{"formula": "α-zinc dichloride(110) slab", "case": "10.3 Å slab", "xc": "SevenNet-l3i5 (machine-learned potential)", "surface energy [J/m²]": 0.21}
{"formula": "CuPt-ordered Ga0.5Al0.5As(11-20) slab", "case": "6.0 Å slab", "xc": "PBEsol", "surface energy [J/m²]": 0.80}
{"formula": "MgTe", "sg": "F-43m", "case": "(110) surface, 6.9 Å film", "xc": "PBE", "surface energy [J/m²]": 0.33}
{"formula": "hexagonal BaAgAs(11-20) slab", "sg": "No. 194", "case": "4.5 Å slab", "xc": "r2SCAN", "surface energy [J/m²]": 0.73}
{"formula": "zinc-blende indium bismuthide(110) slab", "case": "14.5 Å slab", "xc": "PET-OMat-S (machine-learned potential)", "surface energy [J/m²]": 0.24}
{"formula": "rhombohedral MgPdO2(10-10) slab", "sg": "No. 166", "case": "3.5 Å slab", "xc": "LDA", "remark": "doubtful: it includes the strain energy of another functional's geometry", "surface energy [J/m²]": 1.31}
{"formula": "tetragonal ordered Hf0.5Ti0.5O2(100) slab", "sg": "No. 113", "case": "7.0 Å slab", "xc": "MACE-MPA-0 (machine-learned potential)", "surface energy [J/m²]": 0.86}
{"formula": "chalcopyrite copper indium telluride(110) slab", "case": "6.5 Å slab", "xc": "PBEsol", "surface energy [J/m²]": 0.35}
{"formula": "trigonal In3P2As(11-20) slab", "sg": "No. 156", "case": "4.2 Å slab", "xc": "MACE-MPA-0+D3(BJ) (machine-learned potential)", "surface energy [J/m²]": 0.64}
{"formula": "tetragonal GaSnTe2(110) slab", "sg": "No. 123", "case": "15.2 Å slab", "xc": "r2SCAN", "surface energy [J/m²]": 0.19}
{"formula": "beta-yttrium pyrosilicate(110) slab", "sg": "No. 12", "case": "16.1 Å slab", "xc": "PBEsol", "surface energy [J/m²]": 1.04}
{"formula": "rhombohedral HfZrRu2Sb2(11-20) slab", "sg": "No. 160", "case": "4.4 Å slab", "xc": "PBEsol", "surface energy [J/m²]": 1.57}
{"formula": "monoclinic manganese pyrovanadate (Mn2V2O7)", "sg": "No. 12", "case": "(110) surface, 5.0 Å slab", "xc": "PBE+U", "remark": "doubtful: it includes the strain energy of another functional's geometry", "surface energy [J/m²]": 0.46}
{"formula": "L12 CdPt3(111) slab", "case": "4.6 Å slab", "xc": "SevenNet-l3i5 (machine-learned potential)", "surface energy [J/m²]": 1.32}
{"formula": "clinopyroxene magnesium metagermanate(001) slab", "case": "10.3 Å slab", "xc": "PBE", "surface energy [J/m²]": 1.15}
{"formula": "B20 PtAl(001) slab", "case": "7.4 Å slab", "xc": "PBE", "surface energy [J/m²]": 1.36}
{"formula": "rhombohedral Sn2AsI(11-20) slab", "sg": "No. 166", "case": "6.4 Å slab", "xc": "RPBE", "remark": "doubtful: it includes the strain energy of another functional's geometry", "surface energy [J/m²]": 0.27}
{"formula": "cubic La3Mg(111) slab", "sg": "No. 221", "case": "8.7 Å slab", "xc": "MACE-MPA-0 (machine-learned potential)", "surface energy [J/m²]": 0.61}
{"formula": "orthorhombic InB2Sb3(100) slab", "sg": "No. 44", "case": "3.9 Å slab", "xc": "PET-OMAD-S (machine-learned potential)", "surface energy [J/m²]": 0.62}
{"formula": "tetragonal Bi2Pd(100) slab", "sg": "No. 139", "case": "6.7 Å slab", "xc": "PBE", "surface energy [J/m²]": 0.54}
{"formula": "monoclinic ordered Sc0.75Al0.25N(010) slab", "sg": "No. 12", "case": "6.2 Å slab", "xc": "optB88-vdW", "remark": "doubtful: it includes the strain energy of another functional's geometry", "surface energy [J/m²]": 2.83}
{"formula": "orthorhombic NaGeNO(100) slab", "sg": "No. 29", "case": "14.0 Å slab", "xc": "PBEsol", "surface energy [J/m²]": 1.09}
{"formula": "face-centered cubic palladium(111) slab", "case": "9.0 Å slab", "measured": "Pd (fcc, Fm-3m): mean surface energy 2.1 J/m²", "xc": "PBE", "surface energy [J/m²]": 1.38}
{"formula": "hexagonal AlCu(11-20) slab", "sg": "No. 187", "case": "7.0 Å slab", "xc": "PBE", "surface energy [J/m²]": 1.06}
{"formula": "ZrTiSi2", "sg": "Pmn21", "case": "(100) surface, 7.5 Å film", "xc": "r2SCAN", "remark": "doubtful: it includes the strain energy of another functional's geometry", "surface energy [J/m²]": 1.90}
{"formula": "monoclinic Ba2BiTaO6(010) slab", "sg": "No. 12", "case": "6.0 Å slab", "xc": "PBEsol", "surface energy [J/m²]": 0.57}
{"formula": "B2 MgSc", "sg": "Pm-3m", "case": "(110) surface, 7.6 Å film", "xc": "r2SCAN", "surface energy [J/m²]": 1.18}
{"formula": "IrSn4", "sg": "Ccce", "case": "(001) surface, 9.5 Å film", "xc": "r2SCAN+SOC", "remark": "doubtful: it includes the strain energy of another functional's geometry", "surface energy [J/m²]": 0.95}
{"formula": "orthorhombic BiAuO3(010) slab", "sg": "No. 40", "case": "13.2 Å slab", "xc": "PBEsol", "surface energy [J/m²]": 0.60}
{"formula": "rhombohedral NaBiSSe(11-20) slab", "sg": "No. 160", "case": "4.1 Å slab", "xc": "SevenNet-0 (machine-learned potential)", "surface energy [J/m²]": 0.22}
{"formula": "trigonal niobium subcarbide (Nb2C)", "sg": "No. 164", "case": "(10-10) surface, 5.4 Å slab", "xc": "PBE", "surface energy [J/m²]": 3.04}
{"formula": "tetragonal LaMnAs(100) slab", "sg": "No. 129", "case": "10.0 Å slab", "xc": "LDA", "remark": "doubtful: it includes the strain energy of another functional's geometry", "surface energy [J/m²]": 1.23}